When AlGaN₂ (P3m1) ((1,1) superlattice) is calculated with PBE, the average volume per atom is 11 Å³/atom.
When FGeSiY₃ (Pmm2) ((1,1) superlattice) is calculated with PET-MAD-S 1.6 (machine-learned potential) (remark: doubtful: it relaxed to a cell whose proportions differ from the given one's by over 8%), the average volume per atom is 24 Å³/atom.
When Hf2S2TeSe (P2/m) (2 + 2 superlattice) is calculated with r2SCAN+D3(BJ), the average volume per atom is 26 Å³/atom.
When Al₄AsP₂Sb (Cm) is calculated with PBEsol, the average volume per atom is 23 Å³/atom.